First-principles data

Calculations on a surface Ru atom (bonded to 9 Ru, and to Ru of the adsorbate; level with the adsorbate-free surface's top heavy atom; one of 2 alike) beside reacted (benzene)(1,3-cyclohexadiene)ruthenium (split into C12H13Ru (on Ru) and H (on Ru)) on pristine ruthenium (0001) substrate (at a coverage of 0.99/nm²) with r²SCAN on r²SCAN+rVV10 geometries (remark: other products may be lower) yield a Ru Bader charge (ground state) of 0.02 e and a QTAIM charge of Ru in the presence of the core hole, including the hole's charge of -0.26 e.